According to r2SCAN, orthorhombic InPbCaNaSe4 (Imma) has a static dielectric constant of 129.7.